Simulation summary

Formula & Space group & System & Method & Result \\
\hline
LaZn2GaAl & Imm2 & at 8 GPa & DFT (r2SCAN) & maximum distance from Ga to its first-shell neighbors 2.538 Å; volume change -7.976 % \\
Sr3Ga2As4 & #15 & under biaxial strain of +1.6% in the (100) plane & hybrid DFT (HSE06) & maximum distance from Ga to its first-shell neighbors 2.563 Å; lattice strain perpendicular to the (100) planes -1.062 % \\
Y4Pt3Ga & Pmm2 & -1% biaxial strain in the (001) plane & DFT (r2SCAN) & maximum distance from Ga to its first-shell neighbors 3.136 Å; lattice strain perpendicular to the (001) planes 1.109 % \\
Ga4AlAsP4 & Imm2 & - & hybrid DFT (HSE06) & maximum distance from Ga to its first-shell neighbors 2.428 Å \\
Cu6GaSb & #25 & P = 15 GPa & DFT (r2SCAN) & maximum distance from Ga to its first-shell neighbors 2.637 Å; volume change -8.932 % \\
ordered In0.5Ga0.25Al0.25N & #38 & +1% strain applied along the [100] axis & hybrid DFT (HSE06) & maximum distance from Ga to its first-shell neighbors 1.977 Å; strain averaged over the two transverse directions -0.282 % \\
Cu12Ga3Ge & #42 & - & DFT (r2SCAN) & maximum distance from Ga to its first-shell neighbors 2.628 Å \\
Ca2Al3Ga5 & Amm2 & +2% biaxial strain in the (010) plane & DFT (r2SCAN) & maximum distance from Ga to its first-shell neighbors 2.636 Å; lattice strain perpendicular to the (010) planes -1.413 % \\
In3Ga5Sb5As3 & Pmm2 & +0.5% biaxial strain in the (100) plane & DFT (r2SCAN) & maximum distance from Ga to its first-shell neighbors 2.663 Å; lattice strain perpendicular to the (100) planes -0.295 % \\
LaPtPd2Ga2 & #65 & under biaxial strain of -2.4% in the (010) plane & DFT (r2SCAN) & maximum distance from Ga to its first-shell neighbors 2.569 Å; lattice strain perpendicular to the (010) planes 2.094 % \\
Sb2Ga2SSe5 & Cm & -0.75% uniaxial strain along [001] & HSE06+D3 & maximum distance from Ga to its first-shell neighbors 2.641 Å; strain averaged over the two transverse directions 0.125 % \\
ordered ZrIrAl1.5Ga0.5 & #8 & under biaxial strain of +3% in the (010) plane & DFT (r2SCAN) & maximum distance from Ga to its first-shell neighbors 3.292 Å; lattice strain perpendicular to the (010) planes -3.127 % \\
ordered Ga0.625Al0.375P & #38 & -1% strain applied along the [001] axis & hybrid DFT (HSE06) & maximum distance from Ga to its first-shell neighbors 2.367 Å; strain averaged over the two transverse directions 0.312 % \\
Ga6AsP5 & #21 & -0.8% strain applied along the [010] axis & DFT (r2SCAN) & maximum distance from Ga to its first-shell neighbors 2.424 Å; strain averaged over the two transverse directions 0.238 % \\
In5GaP4Sb2 & #8 & under biaxial strain of +0.8% in the (001) plane & DFT (r2SCAN) & maximum distance from Ga to its first-shell neighbors 2.644 Å; lattice strain perpendicular to the (001) planes -0.660 % \\
YScGaN3 & #44 & P = 7.5 GPa & DFT (r2SCAN) & maximum distance from Ga to its first-shell neighbors 2.316 Å; volume change -3.574 % \\